First-principles data

La4Zn4SiGe3 (C2) | DFT (PBEsol) | mass density 6.654 g/cm³ | average distance from each atom to its closest neighbor 2.693 Å | a 6.026 Å | lattice parameter b 14.61 Å | lattice parameter c 6.026 Å | cell angle beta (conventional cell) 90.21 degrees
TiTaNi2Si4 (Pmm2) | r2SCAN meta-GGA | mass density 7.165 g/cm³ | average distance from each atom to its closest neighbor 2.423 Å | a 3.475 Å | lattice parameter b 3.585 Å | lattice parameter c 8.531 Å | mean Si–neighbor distance (12 nearest neighbors) 2.735 Å
CdHgGeTe$_{4}$ (C2, no. 5) | HSE06 hybrid DFT | mass density 5.994 g/cm³ | average distance from each atom to its closest neighbor 2.666 Å | mean Hg–neighbor distance (4 nearest neighbors) 2.842 Å | mean Cd–neighbor distance (4 nearest neighbors) 2.849 Å
La$_{3}$ScN$_{2}$O$_{3}$ (Cm, no. 8) | HSE06 hybrid DFT | mass density 5.626 g/cm³ | average distance from each atom to its closest neighbor 2.293 Å | a 12.08 Å | lattice parameter b 3.543 Å | lattice parameter c 8.896 Å | cell angle beta (conventional cell) 123.5 degrees
TaW$_{3}$N$_{4}$ (C2, no. 5) | r2SCAN meta-GGA | mass density 15.85 g/cm³ | average distance from each atom to its closest neighbor 2.157 Å | a 4.074 Å | lattice parameter b 9.967 Å | lattice parameter c 4.070 Å | cell angle beta (conventional cell) 90.16 degrees
V$_{3}$RhPt$_{4}$ (Amm2, no. 38) | r2SCAN meta-GGA | mass density 15.20 g/cm³ | average distance from each atom to its closest neighbor 2.670 Å | a 4.384 Å | lattice parameter b 5.408 Å | lattice parameter c 9.546 Å | mean Rh–neighbor distance (12 nearest neighbors) 2.710 Å
TaTi2NbAl4 (I4/mmm) | r2SCAN meta-GGA | mass density 6.060 g/cm³ | average distance from each atom to its closest neighbor 2.818 Å | a 3.985 Å | lattice parameter c 49.45 Å | mean Nb–neighbor distance (12 nearest neighbors) 2.865 Å | mean Ta–neighbor distance (12 nearest neighbors) 2.865 Å
Lu$_{4}$PdAuCu$_{2}$ (Pm, no. 6) | r2SCAN meta-GGA | mass density 11.30 g/cm³ | average distance from each atom to its closest neighbor 2.802 Å | a 5.373 Å | lattice parameter b 4.451 Å | lattice parameter c 6.945 Å | cell angle beta (conventional cell) 90.57 degrees
Hf$_{3}$NiO (Cmcm, no. 63) | r2SCAN meta-GGA | mass density 13.14 g/cm³ | average distance from each atom to its closest neighbor 2.341 Å | a 3.297 Å | lattice parameter b 10.81 Å | lattice parameter c 8.650 Å | mean O–neighbor distance (6 nearest neighbors) 2.275 Å
Zr2Hf2S6TeSe (Cm) | r2SCAN+D3(BJ) | mass density 5.385 g/cm³ | average distance from each atom to its closest neighbor 2.576 Å | a 25.29 Å | lattice parameter b 3.693 Å | lattice parameter c 6.402 Å | cell angle beta (conventional cell) 104.6 degrees
Co$_{6}$Ni$_{5}$ (P$\bar{1}$, no. 2) | DFT (PBEsol) | mass density 9.403 g/cm³ | average distance from each atom to its closest neighbor 2.431 Å | a 4.236 Å | lattice parameter b 5.484 Å | lattice parameter c 5.496 Å | mean Co–neighbor distance (12 nearest neighbors) 2.449 Å
CoIr2Ni3GeSi5 (Pmm2) | r2SCAN meta-GGA | mass density 9.343 g/cm³ | average distance from each atom to its closest neighbor 2.334 Å | a 2.909 Å | lattice parameter b 3.468 Å | lattice parameter c 14.66 Å | mean Co–neighbor distance (6 nearest neighbors) 2.419 Å
Ta$_{8}$NiPt$_{3}$ (P422, no. 89) | r2SCAN meta-GGA | mass density 16.97 g/cm³ | average distance from each atom to its closest neighbor 2.623 Å | a 6.346 Å | lattice parameter c 5.081 Å | mean Ni–neighbor distance (10 nearest neighbors) 2.640 Å | mean Pt–neighbor distance (10 nearest neighbors) 2.693 Å
YGa$_{3}$Cu$_{4}$O$_{8}$ (C2/m, no. 12) | r2SCAN meta-GGA | mass density 5.853 g/cm³ | average distance from each atom to its closest neighbor 1.895 Å | a 23.52 Å | lattice parameter b 3.116 Å | lattice parameter c 5.406 Å | cell angle beta (conventional cell) 103.1 degrees
ordered FrAg$_{2}$CuTe$_{0.5}$S$_{1.5}$ (Cm, no. 8) | r2SCAN meta-GGA | mass density 5.163 g/cm³ | average distance from each atom to its closest neighbor 2.500 Å | a 16.62 Å | lattice parameter b 5.968 Å | lattice parameter c 9.597 Å | cell angle beta (conventional cell) 123.9 degrees
OsHBr$_{4}$Cl$_{2}$ (P$\bar{1}$, no. 2) | HSE06+D3 | mass density 4.240 g/cm³ | average distance from each atom to its closest neighbor 2.094 Å | a 6.479 Å | lattice parameter b 6.479 Å | lattice parameter c 6.733 Å | average Br nearest-neighbor distance 2.060 Å
MgCu$_{2}$TiS$_{4}$ (I$\bar{4}$, no. 82) | r2SCAN meta-GGA | mass density 3.475 g/cm³ | average distance from each atom to its closest neighbor 2.314 Å | a 5.375 Å | lattice parameter c 10.83 Å | mean Cu–neighbor distance (4 nearest neighbors) 2.306 Å
HfTa3SiGe (C2) | r2SCAN meta-GGA | mass density 13.47 g/cm³ | average distance from each atom to its closest neighbor 2.645 Å | mean Si–neighbor distance (10 nearest neighbors) 2.663 Å | mean Ge–neighbor distance (10 nearest neighbors) 2.663 Å
RuCo$_{2}$Rh$_{6}$ (Immm, no. 71) | DFT (PBEsol) | mass density 12.06 g/cm³ | average distance from each atom to its closest neighbor 2.595 Å | a 3.696 Å | lattice parameter b 7.890 Å | lattice parameter c 7.897 Å | mean Rh–neighbor distance (12 nearest neighbors) 2.627 Å
Ta$_{3}$Ir$_{3}$RuAl (I4/mmm, no. 139) | r2SCAN meta-GGA | mass density 16.95 g/cm³ | average distance from each atom to its closest neighbor 2.697 Å | a 4.139 Å | lattice parameter c 28.55 Å | mean Ru–neighbor distance (13 nearest neighbors) 2.778 Å | mean Ir–neighbor distance (13 nearest neighbors) 2.868 Å
ordered Hg$_{0.5}$Mg$_{0.25}$Zn$_{0.25}$Se (I$\bar{4}$, no. 82) | DFT (PBEsol) | mass density 6.331 g/cm³ | average distance from each atom to its closest neighbor 2.515 Å | a 5.952 Å | lattice parameter c 11.95 Å | mean Zn–neighbor distance (4 nearest neighbors) 2.447 Å | mean Mg–neighbor distance (4 nearest neighbors) 2.569 Å
Nb$_{2}$CoIr$_{5}$ (I4/mmm, no. 139) | r2SCAN meta-GGA | mass density 17.37 g/cm³ | average distance from each atom to its closest neighbor 2.727 Å | a 5.479 Å | lattice parameter c 7.679 Å | mean Ir–neighbor distance (12 nearest neighbors) 2.731 Å | mean Co–neighbor distance (12 nearest neighbors) 2.731 Å
Ti4Ru2Ir (P-1) | r2SCAN meta-GGA | mass density 9.449 g/cm³ | average distance from each atom to its closest neighbor 2.651 Å | a 5.335 Å | lattice parameter b 6.906 Å | lattice parameter c 6.908 Å | mean Ir–neighbor distance (8 nearest neighbors) 2.682 Å
Cu$_{2}$ZnIn$_{2}$S$_{5}$ (Cm, no. 8) | r2SCAN meta-GGA | mass density 4.629 g/cm³ | average distance from each atom to its closest neighbor 2.336 Å | a 20.26 Å | lattice parameter b 3.911 Å | lattice parameter c 5.475 Å | cell angle beta (conventional cell) 105.7 degrees